{"formula": "W₂Si", "sg": "P3̄1m", "xc": "r2SCAN", "volume per atom [Å³/atom]": 17.7}
{"formula": "Na₃Ba₃As₂Bi", "sg": "P6̄2m", "case": "P = 3 GPa", "xc": "r2SCAN", "volume per atom [Å³/atom]": 29.6}